With PET-OMat-S (machine-learned potential), we obtain for Cd5S3SeTe (space group R3m, rhombohedral) an average volume per atom of 28.8 A^3/atom.